Simulation summary

compound, system, theory, remark, "base-10 logarithm of the per-site net rate in s⁻¹ at 150 °C, assuming no competing reactions", "base-10 logarithm of the per-site net rate in s⁻¹ at 250 °C, assuming no competing reactions", "base-10 logarithm of the per-site net rate in s⁻¹ at 350 °C, assuming no competing reactions"
bare TiN(100) slab, "reaction Ru(cymene)(chd) → Ru(chd)* + cymene* (Ru(cymene)(chd) = (1,3-cyclohexadiene)(p-cymene)ruthenium) at a full inhibitor layer of bis(dimethylamino)dimethylsilane (bound by SiMe2(NMe2)2 → SiC4H12N* + C2H6N*; 1.1 per nm²), 1.78 nm² cell, gas at 10 Pa", transition-state theory on optB88-vdW//r²SCAN+rVV10, "not checked against measurements; from a constrained structure, not a true saddle; its electronic state is in doubt; the final products' energy is unknown; with estimated vibrations", -51.0, -41.8, -35.4
"HfO₂ (amorphous, bare surface)", "reaction Ru(tmm)(CO)3 → Ru(tmm)(CO)2* + CO (Ru(tmm)(CO)3 = tricarbonyl(trimethylenemethane)ruthenium) at a full inhibitor layer of (dimethylamino)trimethylsilane (bound by SiMe3(NMe2) → SiC3H9* + C2H6N*; 0.8 per nm²), 1.19 nm² cell, gas at 10 Pa", transition-state theory on optB88-vdW//r²SCAN+rVV10, not checked against measurements; one patch of a glass that a learned potential made; with estimated vibrations, -7.6, -6.1, -5.2